Calculated properties

1. C8H7BrO2Ru in P-1: PET-MAD-S 1.6+D3(BJ) (machine-learned potential) (remark: without LO-TO splitting) maximum zone-center phonon frequency (no LO-TO splitting) 3212 cm^-1